DFT results

r2SCAN shifted to the HSE06 gap gives RbTlSO4 (space group Cmcm) a static refractive index n(0) of 1.71, an electronic contribution to the dielectric constant of 2.93, a refractive index at a wavelength of 589 nm of 1.74, a birefringence in the long-wavelength limit of 0.015, an optical birefringence at 589 nm of 0.019 and an Abbe number of 37. r2SCAN shifted to the HSE06 gap gives K2UW2O10 (space group Pnma) a static refractive index n(0) of 1.94, an electronic contribution to the dielectric constant of 3.78, a refractive index at a wavelength of 589 nm of 1.99, a birefringence in the long-wavelength limit of 0.017, an optical birefringence at 589 nm of 0.034 and an Abbe number of 27. r2SCAN shifted to the HSE06 gap predicts that Ca4Al6CrO16 (space group I-4) has a static refractive index n(0) of 1.65, an electronic contribution to the dielectric constant of 2.73, a refractive index at a wavelength of 589 nm of 1.68, a birefringence in the long-wavelength limit of 0.001, an optical birefringence at 589 nm of 0.002 and an Abbe number of 31. r2SCAN shifted to the HSE06 gap gives CsK2ScF6 (space group P21/c) a static refractive index n(0) of 1.44, an electronic contribution to the dielectric constant of 2.08, a refractive index at a wavelength of 589 nm of 1.45, a birefringence in the long-wavelength limit of 0.006, an optical birefringence at 589 nm of 0.007 and an Abbe number of 84.